First-principles data

## ferroelectric LiNbO3 (R3c), Rh on Li's site
DD-RSH-CAM results
remark: this charge state isn't settled
closest rhodium–oxygen distance, charge state 0: 2.27 Å
Rh dopant offset from the lattice site at q = 0: 0.19 Å
closest rhodium–oxygen distance, charge state -2: 2.00 Å
Rh dopant offset from the lattice site at q = -2: 0.92 Å

## macedonite (O3PbTi), rhodium-for-lead substitution
DD-RSH-CAM results
closest rhodium–oxygen distance, charge state -1: 2.03 Å
Rh dopant offset from the lattice site at q = -1: 1.52 Å

## monoclinic O2Zr (P21/c), rhodium-for-zirconium substitution
HSE06 results
remark: this charge state isn't settled
closest rhodium–oxygen distance, charge state -5: 1.95 Å
Rh dopant offset from the lattice site at q = -5: 1.35 Å